DFT-r2SCAN run on Ti5Si2Bi in I4/mcm finished: absorptive part of the interband relative permittivity at 0.5 eV = 67, absorptive part of the interband relative permittivity at 0.75 eV = 37, absorptive part of the interband relative permittivity at 1 eV = 25, absorptive part of the interband relative permittivity at 1.25 eV = 23, absorptive part of the interband relative permittivity at 1.5 eV = 20, absorptive part of the interband relative permittivity at 2 eV = 18
DFT-r2SCAN run on GaNi4Ca2Si3 in P-4m2 finished: absorptive part of the interband relative permittivity at 3 eV = 7.0, absorptive part of the interband relative permittivity at 5 eV = 7.1
DFT-r2SCAN run on GaIrFe2 in P4/mmm finished: absorptive part of the interband relative permittivity at 0.5 eV = 50, absorptive part of the interband relative permittivity at 0.75 eV = 35, absorptive part of the interband relative permittivity at 1 eV = 33, absorptive part of the interband relative permittivity at 1.25 eV = 38, absorptive part of the interband relative permittivity at 1.5 eV = 35, absorptive part of the interband relative permittivity at 2 eV = 26
DFT-r2SCAN run on Co2MoTi3 in P4/mmm finished: absorptive part of the interband relative permittivity at 3 eV = 24, absorptive part of the interband relative permittivity at 5 eV = 11
DFT-r2SCAN run on Sc3ZrGa12 in P4/mmm finished: absorptive part of the interband relative permittivity at 3 eV = 16, absorptive part of the interband relative permittivity at 5 eV = 11
DFT-r2SCAN run on Sr3AgAu2 in Cmmm finished: absorptive part of the interband relative permittivity at 0.5 eV = 12, absorptive part of the interband relative permittivity at 0.75 eV = 4.1, absorptive part of the interband relative permittivity at 1 eV = 4.0, absorptive part of the interband relative permittivity at 1.25 eV = 4.4, absorptive part of the interband relative permittivity at 1.5 eV = 4.4, absorptive part of the interband relative permittivity at 2 eV = 6.4
r2SCAN+rVV10 run on La6AsSe3S2 in C2/m finished: absorptive part of the interband relative permittivity at 3 eV = 3.4, absorptive part of the interband relative permittivity at 5 eV = 6.0
DFT-r2SCAN run on Ag2Te in Pmmn finished: absorptive part of the interband relative permittivity at 3 eV = 11, absorptive part of the interband relative permittivity at 5 eV = 9.1
DFT-r2SCAN run on AgPtB in R-3m finished: absorptive part of the interband relative permittivity at 0.5 eV = 9.6, absorptive part of the interband relative permittivity at 0.75 eV = 59, absorptive part of the interband relative permittivity at 1 eV = 40, absorptive part of the interband relative permittivity at 1.25 eV = 30, absorptive part of the interband relative permittivity at 1.5 eV = 28, absorptive part of the interband relative permittivity at 2 eV = 23
DFT-r2SCAN run on SnZn3Y4 in R-3m finished: absorptive part of the interband relative permittivity at 0.5 eV = 29, absorptive part of the interband relative permittivity at 0.75 eV = 23, absorptive part of the interband relative permittivity at 1 eV = 17, absorptive part of the interband relative permittivity at 1.25 eV = 27, absorptive part of the interband relative permittivity at 1.5 eV = 26, absorptive part of the interband relative permittivity at 2 eV = 24
DFT-r2SCAN run on RhNiLaB2C in I-4m2 finished: absorptive part of the interband relative permittivity at 3 eV = 10, absorptive part of the interband relative permittivity at 5 eV = 6.3
DFT-r2SCAN run on SnAlMg2 in P2_1/m finished: absorptive part of the interband relative permittivity at 3 eV = 18, absorptive part of the interband relative permittivity at 5 eV = 3.1